First-principles data

Within RPBE on rescaled r2SCAN geometries, Br trapped at a vacancy in Rh in Fm-3m (vacancies in equilibrium, under 1 bar each of HBr and H2, if no compound forms) (remark: not checked against measurements) is found to have a log10 of the bromine solubility (atoms per host atom) at 100 °C of -52.6, a log10 of the bromine solubility (atoms per host atom) at 400 °C of -30.9 and a log10 of the bromine solubility (atoms per host atom) at 800 °C of -20.8.